Within transition-state theory on rev-vdW-DF2//r2SCAN+rVV10, the reaction O-H* + HfCpCl3 → O-HfCl3* + CpH (HfCpCl3 = trichloro(cyclopentadienyl)hafnium) at a full inhibitor layer of bis(dimethylamino)dimethylsilane (bound by SiMe2(NMe2)2 + H* → SiC4H12N* + C2H7N; 1.7 per nm²) on amorphous HfO2 surface with an OH density of 6.7 nm⁻² (1.19 nm² cell, gas at 10 Pa) (remark: not checked against measurements; one patch of a glass that a learned potential made; with estimated vibrations) is found to have a log10(k/s⁻¹) from the adsorbed state at 250 °C of -0.4.
Within DFT (r2SCAN), Si substituting for Mo at the asymmetric 60° grain boundary (-9 3 4)/(-5 -1 20) in C11b MoSi2 (lowest arrangement found, 6.63 antisite atoms per nm²) (remark: not checked against measurements; a lower structure may exist) is found to have an average ΔE_seg per antisite with respect to substitution in bulk MoSi2 (negative values favor segregation) of -3.34 eV.